DFT results

## ordered Sb2S1.5Te1.5 (P2/m)
r²SCAN+D3(BJ) results
volume: 28.5 Å^3/atom